Calculated properties

formula, symmetry, system, theory, remark, result
"H2O bound to hydroxylated monoclinic HfO2(001), areal density of bridging OH 7.6/nm²", -, "coverage 0.95 per nm², intact", RPBE-D3//r2SCAN+rVV10, not checked against measurements, ΔE_ads (negative means binding) -0.73 eV
elemental ruthenium (Ru), #194, substitutional Pb solute on the Ru site at the (0001) deformation fault (I2), DFT-r2SCAN, not checked against measurements; the reference site may not be converged, segregation energy at the site closest to the fault plane (negative = bound) -1.054 eV
the fifth intermediate in the aqueous cleavage of the Si-N bond of SiF3-N(SiH3)2 (a cluster model of silicon nitride) by water (helped by HF), -, "3 further explicit waters, etchant at 1 mol/L, associative path; at this point: adduct", ωB97M-V/SMD//B3LYP-D4, -, "Si-N Wiberg bond order (bond to the leaving group) 0.42; charge of the central Si in Knizia's intrinsic atomic orbital scheme 2.00 e; IAO charge on the leaving N -1.10 e; WBI(Si–O, new bond) 0.75"
"supported Ta_3 cluster on SiC(0001) (4H polytype, one terminal H on every top Si site)", -, "lowest form found, including any reaction with the surface", r2SCAN+rVV10, "it reacts with the surface, and a lower structure may well be missing", "minimum Ta-Ta interatomic distance in the cluster 2.61 Å; distance to the nearest surface H atom 1.78 Å; total Bader charge of the cluster 3.49 e; Σm_Hirshfeld over the cluster atoms (spin only) 0.7 μB; E_adh, frozen free-cluster reference (positive = bound) 8.42 eV"
CH3NH* dissociation into CH3* and NH* on the Al/Sc-terminated Al3Sc(111) surface, -, -, optB88-vdW//rev-vdW-DF2, not checked against measurements, "reaction energy relative to isolated adsorbed species, without coadsorbate interactions -0.96 eV"
dissociation of SiIN(C(CH3)(NCH3))(CH3)* into SiN(C(CH3)(NCH3))(CH3)* and I* on Ni-terminated δ-Ni2Si(100) (cell axes b < a < c), -, -, harmonic transition-state theory on rev-vdW-DF2, this method missed its lab check on barriers; the surface itself rearranges, "log10 of the reverse rate coefficient in s⁻¹ per surface site at 300 °C, for unit coverages of the reacting species 6.6"
trivalent Si center back-bonded to two Si atoms and one O atom near the Si(001)/HfO2 interface, -, "0.6 Å into the Si from interface 2, the lower (001) face of Si against HfO2, total charge 0, reaction: Si-H + H′2 → Si-H′ + HH′", HISS, one path at one site in one model; the reactants have a lower arrangement; the products have a lower arrangement; the same calculation in HSE06 missed its lab check, total-energy change from initial to final state 0.25 eV
molybdenum monophosphide (MoP), #187, "Ru diffusing by the vacancy mechanism, on P's site, paired with a vacancy of P", RPBE on r2SCAN geometries, the same calculation in r2SCAN missed its lab check; an upper bound; a lower path may be missing, extrinsic diffusion activation energy (fixed vacancy concentration) 0.97 eV